{"formula": "S diffusion along the Σ3 (111)[1-10] symmetric tilt grain boundary in fcc Cu", "xc": "DFT-r2SCAN", "remark": "this method missed its lab check", "energy barrier for migration along [1-10] of the pair formed by S on a Cu site and a Cu vacancy [eV]": 0.75, "energy barrier for migration along [11-2] of the pair formed by S on a Cu site and a Cu vacancy [eV]": 0.75, "S interstitial(cy) migration barrier along [1-10] [eV]": 0.43, "S interstitial(cy) migration barrier along [11-2] [eV]": 0.43}